Task: estimate the B2GP-PLYP-D3(BJ)//ωB97X-D3(BJ) result for gaseous Fe(CO)4(PF3) (name: tetracarbonyl(trifluorophosphine)iron) (remark: not checked against measurements; the double hybrid and the other functionals disagree; spin-contaminated; the ion is at best metastable).
Answer: adiabatic electron affinity (AEA) -0.46 eV and E(neutral) − E(anion) at the anion's equilibrium geometry 1.24 eV

Task: estimate the DFT-r2SCAN result for a Zn atom (neighbours O at 1.91, 2.02 and 2.03 Å; H at 1.54 Å; nearest metal Ga at 3.04 Å; 1.54 Å from the defect) at an O vacancy with one H 3.3 Å away (charge -1; as H on metal; the missing O was bonded to 2 Ga and 1 Zn; the metals nearest to the vacant site are Ga at 1.6 Å, In at 2.0 Å, Ga at 2.2 Å, Zn at 3.3 Å and In at 3.7 Å) in amorphous In-Ga-Zn oxide (In:Ga:Zn = 10:1:1) (remark: such values missed their lab check; a learned potential made the glass; it may ionize in a larger cell; metals trap two of the electrons, and in HSE06 such forms are almost never as stable as charge +1; includes a lasting rearrangement of the glass).
Answer: ⁶⁷Zn quadrupole coupling constant (C_Q) 28.8 MHz and quadrupolar asymmetry 0.51

Task: estimate the binary-encounter-Bethe (BEB) theory on Hartree-Fock orbitals with an ωB97M-V threshold result for gaseous Ga(MeCp)Me2 (name: dimethyl(methylcyclopentadienyl)gallium) (remark: this method missed its lab check).
Answer: maximum total electron ionization cross section σ_max 22.5 Å²

Q: What does r²SCAN ΔSCF give for an O atom (neighbours Ga at 1.85 Å (which has 3 O), Zn at 1.87 Å (4 O), In at 2.05 Å (5 O); 3.52 Å from the defect) at an O vacancy holding one H (charge -1; as H on metal; the missing O was bonded to 1 In, 2 Ga and 1 Zn; nearest metals Zn at 1.9 Å, Ga at 1.9 Å, In at 2.5 Å, Ga at 2.9 Å and Ga at 3.1 Å) in non-crystalline InGaZnO4 (remark: not checked against measurements; a learned potential made the glass; it may ionize in a larger cell; metals trap two of the electrons, and in HSE06 such forms are almost never as stable as charge +1; includes a lasting rearrangement of the glass; without the cell's charged background, about 0.2 eV higher per unit of positive charge)?
A: The core-electron binding energy shift ΔCEBE of O 1s from the O mean in the defect-free film is -0.52 eV.